DFT results

- Si: the Si(001) surface with 1 C, 3 O and 2 H added, structure d3628c: r²SCAN energy difference ΔE with respect to the starting configuration -0.64 eV